PBEsol on HSE06 geometries gives a substitutional Zr impurity at the Hf site paired with a substitutional La impurity at the Hf site in monoclinic hafnium(IV) oxide (charge +1, spin 1, about C1 symmetry, nucleus: La with 7 O at 2.31 to 2.42 Å, part of the defect, 2.34 Å from the atom with the most spin) a N↑ − N↓ in the atom's Voronoi cell of 0.046 electrons.
DD-PBE0 on HSE06 geometries predicts that Cl on C's site next to interstitial F in 4H-SiC (space group P63mc) (4H polytype, charge +1, spin 1/2, on the hexagonal site of C, about C1 symmetry, nucleus: Si with 4 C at 1.87 to 1.90 Å, 3.15 Å from the atom with the most spin) has a N↑ − N↓ in the atom's Voronoi cell of 0.013 electrons.